First-principles data

## free-standing (001) slab of polar orthorhombic (Pca21) Hf<sub>0.5</sub>Zr<sub>0.5</sub>O<sub>2</sub> with 6 cation layers, polar axis c, Hf and Zr in alternate planes, at -3% biaxial strain, bare, faces named by its polarization as cut
r2SCAN+rVV10 results
remark: not checked against measurements; the film left that phase as it relaxed, and what it became depends on the search
⟨d<sub>bond</sub>⟩ in cation layer 1 from the P+ face: 2.037 angstrom
⟨d<sub>bond</sub>⟩ in cation layer 2 from the P+ face: 2.096 angstrom
⟨d<sub>bond</sub>⟩ in cation layer 3 from the P+ face: 2.116 angstrom
⟨d<sub>bond</sub>⟩ in cation layer 4 from the P+ face: 2.116 angstrom
⟨d<sub>bond</sub>⟩ in cation layer 5 from the P+ face: 2.096 angstrom
⟨d<sub>bond</sub>⟩ in cation layer 6 from the P+ face: 2.037 angstrom

## slab model of the tetragonal ZrO<sub>2</sub> (110) surface (P42/nmc, free-standing, 8 cation layers), pristine surface, indexed using lattice parameters 3.6, 3.6 and 5.2 Å
r2SCAN+rVV10 results
remark: not checked against measurements; it may have no barrier to the lower form; only metastable
mean nearest-neighbor cation–anion distance in cation layer 1 from the surface (two-face average): 2.077 angstrom
mean nearest-neighbor cation–anion distance in cation layer 2 from the surface (two-face average): 2.152 angstrom
mean nearest-neighbor cation–anion distance in cation layer 3 from the surface (two-face average): 2.166 angstrom
mean nearest-neighbor cation–anion distance in cation layer 4 from the surface (two-face average): 2.157 angstrom